Simulation summary

Compound	Symmetry	Theory	Average interband contribution to Im(ε) in the 800–2500 nm range
AlCCrY2	P4/mmm, no. 123	r2SCAN	22
AlHf2NTi	P4/mmm, no. 123	r2SCAN	34
CPZr3	Cmcm, no. 63	r2SCAN	29
Sc3RuAl3Si2	P-62m	r2SCAN	23
Ba4In2Mg	R-3m, no. 166	r2SCAN	21
DyNiSn	Pnma	r2SCAN	20
GaSnSrZn2	I4mm, no. 107	r2SCAN	19
ScZrZnAl	P4mm	r2SCAN	30
Ga5NbRh6	Immm, no. 71	r2SCAN	27
AsC2SZr4	P-6m2, no. 187	r2SCAN	22
As2PZr3	Immm, no. 71	r2SCAN	24
BaGe2In	Pnma, no. 62	r2SCAN	25
L10 GaTi	-	r2SCAN	20
LaRh	Cmcm, no. 63	r2SCAN	38
Al9Ca2Pt3	Cmcm, no. 63	r2SCAN	13
NiRh4CuIn2	P4/mmm	r2SCAN	39
Nb4MoRh5	Pmmm	r2SCAN	31
IrO5Y	C2/c, no. 15	r2SCAN	3.5
Pd2Au8Zn	C2/m	r2SCAN	14
Pd9AgZn2	P4/mmm	r2SCAN	41
InIr2Zr2	P4/mbm, no. 127	r2SCAN	45
Ti4In2CN	P-3m1	r2SCAN	31
AlCuHf	P-62m, no. 189	r2SCAN	41
Se4Zr3	P63/m, no. 176	r2SCAN+rVV10	24